Simulation summary

rev-vdW-DF2 predicts that a sheet of ZrSnS4 (+2.4% uniaxial strain in its plane, at right angles to a shortest lattice vector, other dimensions held) has a CBM depth below vacuum of 6.60 eV.